Computed values

We ran DFT-r2SCAN on YRhBi (Pnma, No. 62) and found that its ħω_p is 3.56 eV, its vF,rms is 4.73 ×10⁵ m/s, its bulk resistivity × electron mean free path is 19.4 ×10⁻¹⁶ Ω m², its ωp,min is 3.05 eV, its plasma frequency along the direction where it is highest is 4.13 eV and its product of bulk resistivity and mean free path (ρ0λ) along the optimal axis is 14.3 ×10⁻¹⁶ Ω m². We ran r²SCAN+rVV10 on the 121Sb Mössbauer spectrum of Sr2ZnSbAs (Cmc21) and found that its Sb isomer shift relative to InSb is 1.14 mm/s, its quadrupole coupling eQV_zz at the Sb site is 9.99 mm/s, its principal EFG component Vzz at the Sb site is -22.8 ×10²¹ V/m² and its asymmetry parameter η of the Sb EFG tensor is 0.68. When Cs2MgMnBr6 (R-3m, No. 166) is calculated with r²SCAN+U+rVV10, the first-neighbor distance r(Mg–Br) is 2.66 Å, the first-neighbor distance r(Mn–Br) is 2.68 Å and the first-neighbor distance r(Cs–Br) is 3.79 Å. We ran DFT-r2SCAN on ScPt6Al (P4/mmm) and found that its V/N is 15 A^3/atom. We ran DFT-r2SCAN on RbGd2CuS4 (Cmcm, No. 63) and found that its mh* along a is 0.67 m0, its mh* (∥ c) is 2.4 m0 and its mh* along b is 9.5 m0. When Ti3Mn8Al (P3m1, No. 156) is calculated with DFT-r2SCAN, the V/N is 14 A^3/atom. We ran DFT-r2SCAN on Sc2RuAl (Fm-3m, No. 225) and found that its reflectance trough wavelength is 700 nm and its reflectance R(λ_dip) is 41 %. We ran r²SCAN+rVV10 on Rb2GdErS4 (P-3m1, No. 164) and found that its V/N is 27 A^3/atom.